Compound, Symmetry, Method, Remark, Formation energy referenced to the F-43m phases of AgBr and AgCl [meV per atom]
Ag2BrCl, P-4m2, PBE, doubtful: it includes the strain energy of another functional's geometry, 1.766